Simulation summary

## PdNi(001) [C2/m, no. 12], film thickness 17.3 Å
PBEsol results
net magnetic moment: 0.5 μB/atom

## TiW [Cmmm]
PBE results
remark: doubtful: it includes the strain energy of another functional's geometry
formation energy: 0.0 eV/atom

## C11b WSi2
PBE results
lattice constant a: 3.232 Å
lattice constant c: 7.876 Å
measured: a = 3.212, c = 7.835 Å (MoSi2 type)

## w-AlN(10-10), film thickness 10.8 Å
PBEsol results
ionization energy: 5.7 eV
measured: AlN (P63mc): ionisation energy = 9.5 eV (air-exposed epitaxial film, unchanged after sputter and anneal, synchrotron ARUPS)